First-principles data

Sn2Mo2S7Se [P3m1], Re substituting for Mo (site 1 of 2), 25% Re by DFT (LDA) → electronic density of states near the Fermi level (within about 0.4 eV) 0.266 states/eV per atom
KFeSe$_{2}$ [C2/c, monoclinic], point defect V$_\text{K}^{0}$, 32-atom cell, from the pure elements by DFT-PBEsol → defect formation enthalpy ΔH$_{f}$ 2.57 eV
SiSe$_{2}$ (silicon diselenide) [I-42d, tetragonal], (110) surface plane, 10.0 Å film by PET-OMat-S (machine-learned potential) → surface energy γ 0.44 J m⁻²
4H-silicon carbide(10-10) slab, 10.7 Å film, hydrogen-capped by DFT-PBEsol → calculated minimum vertical band gap 2.451 eV [measured: bulk SiC (3C, F-43m): smallest direct gap 6.0 eV (298 K)]
Li4PbSe2I2 [P4/mmm], neutral Pb vacancy, 36-atom cell by DFT-PBEsol → average outward relaxation of the first-neighbor shell around the defect 0.046 Å, largest displacement magnitude among host-lattice atoms 0.088 Å
MnIrSi [Pnma, orthorhombic] by DFT-PBE → E$_{f}$ -0.54 eV per atom
Hf2ZrW3N6 [P3] by PET-MAD-S 1.6 (machine-learned potential) → E$_{f}$ -1.07 eV per atom
α-cristobalite germanium dioxide(001) slab [P4$_{1}$2$_{1}$2, tetragonal], 10.8 Å film by SCAN → calculated energy gap 2.70 eV [measured: bulk GeO2 (rutile, P42/mnm): band gap 4.6 eV]
HfGeTe$_{4}$(110) slab [Cmc2$_{1}$, orthorhombic], 3.8 Å film by PBE0@PBE → ionization potential 5.83 eV
SnP [P-3m1], (11-20) surface, 8.3 Å film by BLYP → conduction band minimum below the vacuum level 4.12 eV
NiCuAl [P3m1, trigonal] by rev-vdW-DF2 → electronic density of states near the Fermi level (within about 0.4 eV) 0.571 states/eV per atom
ordered In$_{0.5}$Al$_{0.5}$P$_{0.5}$Sb$_{0.5}$ [P1, triclinic], point defect Fe$_\text{Al}$ (site 3 of 3), 1 in 6 by DFT-PBE → cell length a 4.121 Å, lattice parameter b 7.573 Å, unit-cell edge length c 11.43 Å, ⟨d⟩ from the doped site to its 4 NNs 2.432 Å, change in average atomic volume -1.450 %
CaPt$_{3}$O$_{4}$ [Pm-3n, cubic] by DFT (LDA) → electronic density of states near the Fermi level (within about 0.4 eV) 0.213 states/eV per atom
rutile hafnium oxide, point defect H$_\text{i}^{0}$, 24-atom cell by DFT-PBEsol → largest displacement magnitude among host-lattice atoms 0.352 Å
greenockite (cadmium sulfide) by hybrid DFT (HSE06) → calculated largest energy gap near the Fermi level 2.199 eV, calculated E$_{LUMO}$ − E$_{HOMO}$ 2.199 eV [measured: band gap 2.4 eV (greenockite)]
Cd$_{3}$Se$_{2}$S [Cmc2$_{1}$, orthorhombic] by revTPSS → calculated energy gap 0.97 eV
In2PSb [P3m1] by PET-OMat-S+D3(BJ) (machine-learned potential) → C$_{44}$ 17.07 GPa, ν$_{H}$ 0.318, estimated Vickers hardness (empirical correlation) 3.077 GPa, longitudinal sound speed in the polycrystalline material 3.810 km/s, polycrystalline shear wave velocity 1.970 km/s, Debye temperature from elastic wave velocities 210.8 K
Ba$_{2}$LaNbO$_{6}$(010) slab [C2/m, monoclinic], 12.1 Å film by WC → ionization potential 4.77 eV
PbSn$_{3}$O$_{4}$ [Amm2, orthorhombic], two-dimensional (2D) nanosheet, 1 layer by PBE+D3(BJ) → average nearest-neighbor distance 2.222 Å, z$_{max}$ − z$_{min}$ of the atomic positions 2.435 Å, cell length a 4.082 Å, lattice parameter b 7.284 Å
AlB2-type yttrium diboride, point defect H$_\text{i}^{0}$, 24-atom cell by DFT (r2SCAN) → electronic density of states near the Fermi level (within about 0.4 eV) 0.260 states/eV per atom
CsInI2 [P-3m1] by DFT-PBE (remark: without LO-TO splitting) → top zone-centre optical mode 72 cm-1
NbWAl$_{6}$ [P4/mmm, tetragonal] by LDA+SOC → electronic density of states near the Fermi level (within about 0.4 eV) 0.445 states/eV per atom
ordered Zn$_{3}$Mo$_{0.5}$W$_{0.5}$N$_{4}$ [Pm, monoclinic] by DFT-PBEsol → mean atomic volume 12.0 Å^3/atom
L10 iron platinum(110) slab, 7.6 Å film by DFT-PBEsol → electronic density of states near the Fermi level (within about 0.2 eV) 1.094 states/eV per atom, spin polarization P close to the Fermi level -54.70 %, maximum local spin moment 3.149 μ_B